Simulation summary

BiMg2N in R-3m by r2SCAN → absorption of a small sphere in water (400 to 700 nm) 22 μm²/μm³, absorption of a small sphere in water (700 to 1350 nm) 2.2 μm²/μm³
Pt6Mg5Y in P2/m by r2SCAN → absorption of a small sphere in water (400 to 700 nm) 19 μm²/μm³, absorption of a small sphere in water (700 to 1350 nm) 4.5 μm²/μm³
RhNiMg in Imma by r2SCAN → absorption of a small sphere in water (400 to 700 nm) 17 μm²/μm³, absorption of a small sphere in water (700 to 1350 nm) 3.4 μm²/μm³
Bi2Sc2Ba2P in I4/mmm by r2SCAN+rVV10 → absorption of a small sphere in water (400 to 700 nm) 13 μm²/μm³, absorption of a small sphere in water (700 to 1350 nm) 4.9 μm²/μm³
SrAg3Ge in P4/nmm by r2SCAN → absorption of a small sphere in water (400 to 700 nm) 21 μm²/μm³, absorption of a small sphere in water (700 to 1350 nm) 5.0 μm²/μm³
RuMn5V4 in P4/mmm by r2SCAN → absorption of a small sphere in water (400 to 700 nm) 8.8 μm²/μm³, absorption of a small sphere in water (700 to 1350 nm) 5.2 μm²/μm³
AlGa2AuLa in Imm2 by r2SCAN → absorption of a small sphere in water (400 to 700 nm) 13 μm²/μm³, absorption of a small sphere in water (700 to 1350 nm) 4.4 μm²/μm³
AcSbS in P4/nmm by r2SCAN+rVV10 → absorption of a small sphere in water (400 to 700 nm) 30 μm²/μm³, absorption of a small sphere in water (700 to 1350 nm) 4.6 μm²/μm³
Ga2Cu2Ni3 in C2/m by r2SCAN → absorption of a small sphere in water (400 to 700 nm) 22 μm²/μm³, absorption of a small sphere in water (700 to 1350 nm) 4.6 μm²/μm³
CuGeAs2 in I-42d by r2SCAN → absorption of a small sphere in water (400 to 700 nm) 15 μm²/μm³, absorption of a small sphere in water (700 to 1350 nm) 13 μm²/μm³
AlPt6Sr2B in R-3m by r2SCAN → absorption of a small sphere in water (400 to 700 nm) 16 μm²/μm³, absorption of a small sphere in water (700 to 1350 nm) 3.9 μm²/μm³
beta-Hf by r2SCAN → absorption of a small sphere in water (400 to 700 nm) 26 μm²/μm³, absorption of a small sphere in water (700 to 1350 nm) 5.6 μm²/μm³